Computed values

[DFT-HSE06] ZnCdMg₂Se₄ in P3m1, no. 156, Al_Cd center, 1 out of 4: calculated widest DOS gap near the Fermi level E_F = 2.342 eV, calculated HOMO-LUMO gap = 0.000 eV
[DFT-HSE06] Ga₄InAs₂Sb₃ in Cm, no. 8: calculated widest DOS gap near the Fermi level E_F = 0.494 eV, calculated HOMO-LUMO gap = 0.494 eV